DFT results

With r²SCAN with HSE06 band edges, we obtain for the Si(110)/Ti3SiC2 interface (remark: this method failed a lab check: a barrier's change between two nitrides or other such compounds on Si or Ge) an n-type Schottky barrier height of 0.442 eV and a p-type Schottky barrier height of 0.677 eV. Calculations on I-4 Ni3P(110) on F-43m TiPtSn(110) with r²SCAN+rVV10 with HSE06 band edges (remark: this method failed a lab check: a barrier's change between two metals on one substrate) yield an n-type Schottky barrier height of 0.817 eV and a p-type Schottky barrier height of 0.389 eV.